Simulation summary

BaMg₂Bi₂ (103) surface in I4/mmm, outermost layer Mg, subsurface Bi, from the bulk band edges | hybrid DFT (HSE06) | EA: 3.02 eV
AgBi₂InS₅ in Cmc2₁, S vacancy (V(S)), site 4a at 0 0.43 0.93 | hybrid DFT (HSE06) | (2+/0) thermodynamic transition level above the valence band edge: 0.87 eV | (2+/0) thermodynamic transition level below the conduction band edge: 1.00 eV | (0/2−) thermodynamic transition level above the valence band edge: 1.45 eV | (0/2−) thermodynamic transition level below the conduction band edge: 0.41 eV